When an O vacancy near the interface of amorphous ZrO2 on amorphous Al2O3 (4.2 Å into the amorphous ZrO2 from interface 1, at a site bonded to 3 Zr) is calculated with HSE (remark: one site in one model; the glass itself may hold the carrier; this method missed its lab check; includes rebonding), the vertical level above valence band of amorphous ZrO2 (charge -1 to 0) is 3.60 eV, the relaxation energy after the vertical transition (charge -1 to 0) is 1.12 eV and the mass-weighted displacement ΔQ between the charge states (0/-1) is 16.3 amu^½ Å.